Formula & Symmetry & Case & Theory & Remark & Calculated Eg [eV] & experiment \\
\hline
Y2AuPd3 & P4mm & - & HSE12 & - & 0.00 & - \\
Sn₅Si₂C₇ & #160 & - & rev-vdW-DF2 & - & 0.00 & - \\
LuFeGe₂ & #63 & - & r²SCAN+rVV10 & - & 0.00 & - \\
Cs₂Cu₂HfSe₄ & #1 & - & r2SCAN & - & 0.93 & - \\
Mg₂PbZnTe₄ & #6 & uniaxial strain ε = +0.5% along [100] & HSE06 & - & 1.25 & - \\
BaMoPO6 & P312 & - & PBEsol+SOC & doubtful: the gap is so narrow that the bands may be crossed or inverted & 0.11 & - \\
Ag₂CdSnSTe₃ & #8 & Cm chemical order, 67% hetero-pairs & GW (G₀W₀@HSE06) & - & 0.59 & - \\
L21 UNi₂In & - & (001) in-plane biaxial strain of +3.6% & r2SCAN & - & 0.00 & unstrained UNi2In (MnCu2Al type, Fm-3m): band gap = 0 eV (a metal, no gap) \\
L10 NiFe & - & applied [001]–[110] shear of +6.75% & HSE06 & - & 0.00 & - \\
C₄N₅Se₃ & #2 & - & HSE06+D3(BJ) & - & 0.00 & - \\
Sr₃Bi₂S₆ & #166 & - & HSE06+D3 & - & 1.97 & - \\
BaBe2CdB2O6F2 & P-3 & - & TASK & - & 6.27 & - \\